First-principles data

Experimentally, MnZrF6 (Fm-3m) has a density of 3.177 g/cm³ (cubic, ordered ReO3 type, X-ray density) and a = 8.17 Å (cubic, ordered ReO3 type, X-ray powder diffraction). GGA-PBE gives cubic MnZrF<sub>6</sub> a density of 3.012 g/cm³, a mean distance to the nearest neighbour of 2.039 Å, a lattice constant a of 8.309 Å and a mean distance from the Mn site to its 6 nearest neighbours of 2.128 Å.